Simulation summary

Formula & System & Method & Remark & Result \\
\hline
SiO₂(101) surface (α-cristobalite) bearing 4.9 OH/nm² as single silanols & reaction O-Hf(OMe)3* + H → O-Hf(OMe)2* + MeOH (ligand's removal by a hydrogen atom; following O-H* + Hf(OMe)4 → O-Hf(OMe)3* + MeOH; the grafted Hf is bonded to one O and one OH of the surface), 1.63 nm² cell & HSE06-D3(BJ)//r²SCAN+rVV10 & not checked against measurements & adsorption energy before reaction (negative if bound) 0.02 eV; reaction energy (from the separated reactants to the separated products) 0.74 eV; reaction energy (from the separated reactants to the adsorbed products, before desorption) 0.06 eV; desorption energy of the gaseous product 0.67 eV \\
clean Si(001)-2×1, strained by −3.0% in its plane & reaction GeH4(g) → GeH3* + H* (dissociative adsorption) at the two atoms of one dimer (bare Si and bare Si), 2.22 nm² cell & rev-vdW-DF2//r²SCAN+rVV10 & not checked against measurements & adsorption energy before reaction (negative if bound) -0.41 eV; reaction energy (from the separated reactants to the product) -2.12 eV \\